Na2TiTeO6 (R-3) / r²SCAN / calculated band gap: 2.53 eV
Rb2P3 (Fmmm) / HSE06 / calculated band gap: 1.37 eV
Si2N3H (Cmc21) / HSE06 / calculated band gap: 6.58 eV
Na2Fe5O8 (P1) / r²SCAN / calculated band gap: 0.55 eV
monoclinic lead metagermanate / HSE06 / calculated band gap: 3.94 eV; vs expt.: PbGeO3 (phase not stated): optical gap 3.94 eV (powder, nanostructure, flower-like microstructures of nanorods 100-300 nm wide, optical absorption edge)
K5Na7O6 (P1) / HSE06 / calculated band gap: 3.09 eV
Pb2ZrSnO6 (R3m) / r²SCANh / calculated band gap: 4.17 eV
LaMgAlO4 (I4mm) / r²SCAN / calculated band gap: 3.58 eV